Simulation summary

AlCoCl6 (space group C2) was studied in HSE, where its theoretical band gap equals 3.4 eV. Within r²SCAN, Rb3(SeO4)2 (space group C2) is found to have a theoretical band gap of 1.1 eV. Within HSE, ZnTcF6 (space group R-3) is found to have a theoretical band gap of 4.2 eV. Within HSE, Sr3SeS2 (space group P-3m1) is found to have a theoretical band gap of 3.2 eV. NbNaKBr6 (space group P-31c) was studied in HSE, where its theoretical band gap equals 1.4 eV. Within HSE, PdAg2K3Br9 (space group P-3m1) is found to have a theoretical band gap of 0.0 eV. OsAlSrO5 (space group C2/c) was studied in r²SCAN, where its theoretical band gap equals 1.3 eV. Zn8Fe4Sc (space group I4/mmm) was studied in r²SCAN, where its theoretical band gap equals 0.0 eV. C12H26O2 (space group P2_1/c) was studied in HSE, where its theoretical band gap equals 7.5 eV. PdSBrCl (space group P-1) was studied in HSE, where its theoretical band gap equals 2.3 eV. Ru3HfBa4O12 (space group R-3m) was studied in HSE, where its theoretical band gap equals 1.4 eV. HfZnLi2O4 (space group I-4m2) was studied in r²SCAN, where its theoretical band gap equals 3.3 eV. Within HSE, AgNa3Cl4 (space group I4/mmm) is found to have a theoretical band gap of 3.6 eV. Within HSE, CeMg2Si2 (space group P4/mmm) is found to have a theoretical band gap of 0.0 eV. Within HSE, Sb10S3 (space group R-3m) is found to have a theoretical band gap of 0.0 eV. Within HSE, HgPbO (space group P4/nmm) is found to have a theoretical band gap of 0.0 eV.